Calculated properties

| formula | symmetry | case | method | remark | result |
|---|---|---|---|---|---|
| zinc-blende GaP | F-43m | Si on Ga's site next to a vacancy of P, charge +1, spin 1/2, about Cs symmetry, nucleus: P with 1 Si at 2.29 Å and 3 Ga at 2.39 Å, 2.29 Å from the atom with the most spin | r²SCAN on HSE06 geometries | this charge is never the stable one; the isotropic part lacks core polarization | isotropic component of the phosphorus-31 hyperfine tensor 58.1 MHz; dipolar ³¹P hyperfine coupling T (A∥ = A_iso + 2T) 12.4 MHz |
| a rearranged form of α-cristobalite SiO2(101) with NH2, after replacing 3.7 NH2 per nm² by F | - | 1.63 nm² cell | rev-vdW-DF2//r²SCAN+rVV10 | the surface is metastable, as it has a lower form | vacuum level shift relative to the unmodified surface, referenced to the electrostatic potential deep in the slab 1.85 eV |
| H-saturated 4H-SiC(0001) (one H on each topmost Si) after 6.1 HF/nm² of adsorption | - | removal of one surface atom as SiHF2(g), cell area 0.98 nm² | r²SCAN+rVV10 | not checked against measurements; a rebuilt layer, which a real surface needn't reach; an upper bound; on the hexagonally stacked one of this polytype's two terraces | lowest removal energy found among the sites, with any ligands supplied by the surface 3.08 eV |
| elementary step MoO₂I₂* → MoOI₂* + O* on I-covered Mo(110) with 5.3 preadsorbed I atoms per nm² | - | A = 1.12 nm² | harmonic transition-state theory on RPBE//rev-vdW-DF2 | the layer rearranges into a higher form than its reference, and a lower one may exist; the barrier may be too high, as the path starts above the reactants' lowest state; may be too fast, as any rise to the separated fragments isn't counted | log10 of the forward rate coefficient in s⁻¹ at 200 °C 2.1; log10 of the forward rate coefficient in s⁻¹ at 300 °C 3.9; log10 of the forward rate coefficient in s⁻¹ at 400 °C 5.3 |
| wurtzite GaN | P63mc | Ir on Ga's site, charge +1, spin 1/2, about Cs symmetry, nucleus: Ga with 4 N at 1.94 to 1.99 Å, 3.25 Å from the atom with the most spin, mean of 2 alike | HSE | the isotropic part lacks core polarization | smallest-magnitude principal value of the ⁶⁹Ga hyperfine tensor 39.8 MHz; intermediate-magnitude principal value of the ⁶⁹Ga hyperfine tensor 41.2 MHz; largest-magnitude principal value of the ⁶⁹Ga hyperfine tensor 49.2 MHz |
| outward hopping of atomic O at the Ru(101̄1) facet | - | subsurface (up to 2.15 Å deep) → surface, most stable site of each, for the weakest-bound O at 15.1 atoms/nm² (10/cell), others still adsorbed | rev-vdW-DF2 | not checked against measurements; a lower route may have been missed; the highest saddle may be that of a move along the surface | effective barrier for the overall process, ZPE not included 1.29 eV; ΔZPE‡ -0.05 eV; attempt frequency at 300 °C 1e+13 s⁻¹ |
| non-crystalline In-Ga oxide of metal composition In:Ga = 1:5 | - | O atom (bonded to 2 In and 1 Ga; 2.90 Å from the defect) at an O vacancy holding two H (charge +2; as one H on metal and a hydroxyl; the missing O was bonded to 1 In and 2 Ga; nearest metals Ga at 1.8 Å, Ga at 1.9 Å, In at 2.5 Å, Ga at 3.2 Å and Ga at 3.6 Å) | r²SCAN | such values missed their lab check; a learned potential made the glass; the sign means little, as η is near 1 | oxygen-17 quadrupolar coupling C_Q 4.82 MHz; quadrupolar asymmetry 0.92 |
| TS of the protolysis TaBr₅(g) + HN(CH₃)₂(g) → Ta(N(CH₃)₂)Br₄(g) + HBr(g) | - | S = 0 pathway | ωB97X-D3(BJ) | - | Ta···Br separation in the bond undergoing cleavage 3.88 Å; Mayer bond order for the Ta-Br bond being cleaved 0.17; H···N separation in the bond undergoing cleavage 1.10 Å; Mayer bond order for the H-N bond being cleaved 0.67; bond-forming Ta···N distance 2.19 Å; Mayer bond index for the forming Ta-N bond 0.67 |